Computed values

r²SCAN gives orthorhombic AlNi4Y (space group No. 65) a formation energy of -0.49 eV/atom. When Cr3C2 (Pnma) is measured, the formation enthalpy is -85.4 kJ/mol (298 K). r2SCAN+rVV10 predicts that Cr3C2 (space group Cmcm) (no spin) has a formation energy of 0.03 eV/atom. r²SCAN gives trigonal Al2MgC2 (space group No. 156) a formation energy of 0.05 eV/atom. r2SCAN+U+rVV10 gives calcite-type vanadium borate (space group No. 167) a formation energy of -2.64 eV/atom.